Calculated properties

Within DD-PBE0 on HSE06 geometries, Co(i) in corundum (Al2O3) (charge +2, spin 3/2, about Ci symmetry, nucleus: Al with 6 O at 1.81 to 2.08 Å, 2.84 Å from the atom with the most spin, mean of 2 alike) (remark: the isotropic part lacks core polarization) is found to have an isotropic hyperfine parameter a for ²⁷Al of 0.61 MHz and a b(²⁷Al) = (A∥ − A_iso)/2 of 0.83 MHz. The (Hf(Al)–O(N)) defect complex in wurtzite AlN (charge +1, spin 1/2, about C1 symmetry, nucleus: Al with 3 N at 1.89 to 1.90 Å and 1 O at 2.02 Å, 2.97 Å from the atom with the most spin) was studied in r²SCAN on HSE06 geometries (remark: the isotropic part lacks core polarization), where its isotropic hyperfine parameter a for ²⁷Al equals 90.9 MHz and its b(²⁷Al) = (A∥ − A_iso)/2 equals 14.1 MHz.